| Crystal | Space group | Theory | Result |
|---|---|---|---|
| tetragonal ordered Ni$_3$Sn$_{0.75}$Si$_{0.25}$ | P4/mmm, No. 123 | r²SCAN | average Bader volume per Ni atom 11.4 Å³; average Bader volume per Sn atom 14.6 Å³; average Bader volume per Si atom 11.0 Å³ |
| PuHCl6 | C2/c | r2SCAN+rVV10 | zz component of the H electric-field-gradient tensor in its principal axis system 0.63 ×10²¹ V/m²; η$_Q$(H) 0.15; H NQCC (absolute value) 0.043 MHz; highest NQR transition frequency for H 0.034 MHz |